According to DFT-HSE06, orthorhombic Cu11LiPt4 (space group Ama2) (pair in the far arrangement) has a density of electronic states g(E) within roughly 0.4 eV on either side of the Fermi level of 0.249 states/eV per atom.
According to DFT-PBEsol, Mn incorporated on the Ni sublattice (site 1 of 2) in rhombohedral BaNi4O8 (space group R-3m) (substituted fraction x = 1/8) has a total magnetization of the cell of 6.426 μ_B and a maximum site-projected spin moment of 2.416 μ_B.
According to DFT-PBEsol, the (110) surface of MoNi2Cu (space group P4/mmm) (7.3 Å film) has a workfunction of 4.66 eV.
According to DFT-HSE06, hexagonal Co3SiTi2 (10-10) (space group P63/mmc) (thickness t = 12.4 Å) has a density of electronic states g(E) within roughly 0.2 eV on either side of the Fermi level of 0.546 states/eV per atom.
According to optB88-vdW, vanadium incorporated on the Si sublattice in orthorhombic zinc silicon nitride (space group Pna21) (substituted fraction x = 1/8) (remark: doubtful: it includes the strain energy of another functional's geometry) has a substitution energy of 1.36 eV.
According to DFT-PBEsol, rhombohedral BeS3Te2Zn4 (11-20) (space group R3m) (thickness t = 7.9 Å) has a calculated band-gap energy of 1.99 eV.
At the DFT-PBEsol level, Sb substituting for Zn in BaZnP2O7 (space group P-1) (1 in 4) shows a total magnetization of the cell of 1 μ_B and a maximum site-projected spin moment of 0.247 μ_B.
At the DFT-HSE06 level, rhombohedral BaF6V (11-20) (space group R-3m) (thickness t = 11.1 Å) shows a CBM depth below vacuum of 5.27 eV.
According to DFT-r2SCAN, monoclinic Ba4Ca2Sr3 (010) (space group C2/m) (thickness t = 10.0 Å) has a workfunction of 2.50 eV.
At the HSE12s level, hexagonal AsKRb2 (0001) (space group P63/mmc) (thickness t = 10.7 Å) (remark: doubtful: it includes the strain energy of another functional's geometry) shows a surface energy of 0.16 J m-2.
At the PET-OMat-S (machine-learned potential) level, the neutral Rb self-interstitial in cubic Br6Rb2V (space group Fm-3m) (36-atom host supercell, chemical potentials taken from the elemental phases) shows a formation energy E_f of -1.91 eV.
According to DFT (LDA), monoclinic IrPZr2 (001) (space group P21/m) (thickness t = 21.2 Å) has a workfunction of 2.23 eV.
According to DFT-HSE06, rhombohedral Cd4Se5Zn (11-20) (space group R3m) (thickness t = 4.2 Å) has an ionisation energy of 6.33 eV.
According to DFT-PBEsol, a neutral Al-site vacancy (next to 10 Al and 1 Mn) in orthorhombic Al12CoMn (space group Amm2) (42-site supercell) has a density of electronic states g(E) within roughly 0.4 eV on either side of the Fermi level of 0.332 states/eV per atom.
At the HSE06+D3(BJ) level, a sheet of WSSe (space group Pnma) (3 layers) (remark: doubtful) shows an average electron effective mass of 0.54 m_e.
According to DFT-PBEsol, the (11-20) surface of Cr4GeC2As (space group P-6m2) (7.3 Å film) has a workfunction of 4.61 eV.
At the AM05 level, Ag incorporated on the Ni sublattice in cubic AuBiNi (space group F-43m) (substituted fraction x = 1/8) shows a density of electronic states g(E) within roughly 0.4 eV on either side of the Fermi level of 0.489 states/eV per atom.
At the DFT-r2SCAN level, orthorhombic Bi2O6Se (space group Ccce) shows a formation energy from the elements of -1.09 eV per atom.
At the DFT-r2SCAN level, Ga incorporated on the Ge sublattice in rhombohedral Cr2GeO6Zn (space group R3) (substituted fraction x = 1/4) shows a lattice parameter along the a axis of 4.998 angstrom, a c of 13.53 angstrom, an average bond length at the dopant site (6 nearest neighbors) of 1.999 angstrom and a ΔV_atom/V_atom of -0.234 %.
At the DFT-PBEsol level, CoAlSi (space group P21/m) (remark: doubtful: the average over energy may be far from the value at the Fermi level itself, and can even change the other way) shows a density of electronic states g(E) within roughly 0.4 eV on either side of the Fermi level of 0.457 states/eV per atom.
According to rVV10, a sheet of monoclinic Ga3SSeTe (space group Cm) (1-layer slab) (remark: doubtful) has an ionisation energy of 5.37 eV.
At the DFT-r2SCAN level, a sheet of monoclinic Pt3S9SeSn2 (space group Cm) (1-layer slab) (remark: doubtful) shows an ionisation energy of 6.07 eV.
At the DFT-PBEsol level, a (100) film of La2NBi (about 7 Å thick, with In for the outermost La) shows a workfunction of 3.62 eV.
According to r2SCAN+rVV10, trigonal Ca2MgS3 (11-20) (space group P-3m1) (thickness t = 9.7 Å) has a surface energy of 1.11 J m-2.